Computed values

crystal; system; functional; remark; result
gaseous Ge(O)H; name: hydridooxogermanium; ωB97X-D3(BJ); -; zero-point energy 0.201 eV
gaseous TaF(NH2)⁺; triplet, cation of: amidofluorotantalum; ωB97X-D3(BJ); a ground state's spin is unsure; "zero-point energy 0.729 eV; harmonic frequency of the softest vibrational mode 122 cm⁻¹; maximum harmonic vibrational wavenumber 3580 cm⁻¹"
gaseous PtMe(cod)⁻; singlet, rearranged, anion of: (1,5-cyclooctadiene)(methyl)platinum; ωB97X-D3(BJ); -; zero-point energy 5.886 eV
gaseous Ir(N2); name: (dinitrogen)iridium; ωB97X-D3(BJ); -; zero-point energy 0.223 eV
gaseous WMe6⁺; doublet, rearranged, cation of: hexamethyltungsten; ωB97X-D3(BJ); -; zero-point energy 5.894 eV
gaseous GaH(NH2)2⁻; doublet, anion of: diamidohydridogallium; ωB97X-D3(BJ); the ion is at best metastable; "zero-point energy 1.509 eV; harmonic frequency of the softest vibrational mode 81 cm⁻¹; maximum harmonic vibrational wavenumber 3603 cm⁻¹"
gaseous InMe(OSiH3)⁻; singlet, anion of: methyl(siloxo)indium; ωB97X-D3(BJ); -; zero-point energy 1.689 eV
gaseous tBu-amd⁻; singlet, anion of: the neutral radical of the N,N'-di-tert-butylacetamidinato ligand; ωB97X-D3(BJ); -; zero-point energy 8.077 eV